How well do first-principles methods describe DyTi2Ga4 (I4/mmm)?

Lattice constant c: calculated: GGA-PBEsol 5.382 Å | experiment: 5.482 Å (YbMo2Al4 type)
Lattice constant a: calculated: GGA-PBEsol 6.677 Å | experiment: 6.717 Å (YbMo2Al4 type)